First-principles data

Within DFT (r2SCAN), the C_O–Ca_Hf pair in monoclinic HfO2 (O site (3 × Hf, 2.04–2.14 Å), q = +2) (remark: such values missed their lab check) is found to have a defect-induced change in the 1s binding energy of one oxygen atom 4.7 Å from the center of the defect (initial-state model, relative to the perfect crystal) of 0.67 eV.